Simulation summary

## amorphous InGaZnO4 (cooled at 3 K/ps), Zn atom (with a share of the trapped electrons; neighbours O at 1.95, 1.99 and 2.04 Å; nearest metal Zn at 2.47 Å; 1.82 Å from the defect) at an O vacancy (charge 0; the missing O was bonded to 1 Ga and 3 Zn; nearest metals Ga at 1.6 Å, Zn at 1.8 Å, Zn at 1.8 Å, Zn at 3.1 Å and Ga at 3.4 Å)
r²SCAN ΔSCF results
remark: not checked against measurements; a learned potential made the glass
core-level Zn 2p binding-energy shift (relative to its element's mean in the defect-free film): 0.13 eV